First-principles data

When the InGaSSe(100) surface (Pmn2_1) (slab thickness = 7.8 Å) is calculated with HISS, the electron affinity is 4.4 eV.
When a (100) slab of Na3H2I (~9 Å thick, indexed on the ordered crystal's axes) is calculated with LDA, the electron affinity is 1.8 eV.